Computed values

[r2SCAN meta-GGA] cubic AlP, interstitial Si (Si_i) (remark: the guest may have taken a host atom's site; this charge state isn't settled): distance from the Si atom to its nearest neighbour, P (charge +4) = 2.26 Å
[HSE06 hybrid DFT] InP, substitutional Si impurity at the In site (SiIn): distance from the Si atom to its nearest neighbour, P (charge +1) = 2.32 Å, displacement of the Si atom from the lattice site (charge +1) = 0.01 Å